Computed values

crystal; system; method; remark; result
amorphous SiO2 with 4.1 OH per nm²; "C atom (in a molecule with no bond to the surface; bonded to 3 H and C; one of 3 alike) of intact adsorbed tBuCOOH, coverage 0.69 per nm²"; HSE06 ΔSCF on r2SCAN+rVV10 geometries; "not checked against measurements; one small patch, and a learned potential made the glass; the surface is metastable, as it has a lower form"; core-level C 1s binding-energy shift (relative to C bonded to 3 H and C in gaseous tBuCOOH, a mean over 3 such atoms) -0.51 eV
aminated m-HfO₂(001) (3.8 μ-NH₂ nm⁻², 3.8 μ-OH nm⁻²); "C atom (bonded to H and 2 C; one of 3 alike) of intact adsorbed pyridine, coverage = 0.95/nm2"; PBEsol ΔSCF on r2SCAN+rVV10 geometries; "not checked against measurements; the surface is metastable, as it has a lower form; less sure, as electrons probably drifted into a level that the hole pulls down"; ΔE_B(C 1s) vs. C bonded to H and 2 C in pyridine gas, averaged over 3 such atoms -0.59 eV